At the DFT-PBE level, ZIS [C2/m, monoclinic] shows a magnetic moment per atom of 0.00 Bohr magnetons per atom. According to r²SCAN+U, Co2 O5 Sr2 [Pmmm, orthorhombic] has a formation enthalpy of -2.05 eV atom⁻¹. According to DFT-r2SCAN, K2 Pt1 S4 Si1 [I4/mcm, tetragonal] has a modulus of rigidity of 18 GPa and an E of 46 GPa. According to DFT-PBE, C14 Laves phase ZrRe2 has a formation enthalpy of -0.36 eV atom⁻¹. According to DFT-PBE, Pd1 Sb1 Ti1 [P4/nmm, tetragonal] has a magnetic moment per atom of 0.00 Bohr magnetons per atom. At the DFT-r2SCAN level, K3 La2 O12 Ta3 [P1, triclinic] shows a computed VBM–CBM gap of 4.11 eV. At the DFT-PBE level, K1 La1 O2 [P6_3/mmc, hexagonal] shows a crystal density of 4.57 g/cm³, an E_hull (compound itself excluded from the hull) of 9 meV per atom and an E_coh of 5.46 eV atom⁻¹. When K1 La1 O2 (α-NaFeO2 type, R-3m) is measured, the density is 4.72 g/cm³ (X-ray density). At the a study of an altermagnet's splitting in HSE06 (with r²SCAN+U's k-mesh correction) level, Co2 Ge1 Mg4 O8 [I4/mmm, tetragonal] (remark: from a coarse k-mesh) shows a HSE06 mean altermagnetic band splitting of 0.074 eV.